Task: estimate the LDA result for AuCl2IK3Rb (space group Pm) (remark: doubtful: it includes the strain energy of another functional's geometry).
Answer: ΔE_mix vs. P2/m Rb4AuICl2 and P2/m K4AuICl2 4.749 meV atom⁻¹

Q: What does HSE06 give for AuCl2IK2Rb2 (space group P2/m) (remark: doubtful: it includes the strain energy of another functional's geometry)?
A: The ΔE_mix vs. P2/m Rb4AuICl2 and P2/m K4AuICl2 is 7.679 meV atom⁻¹.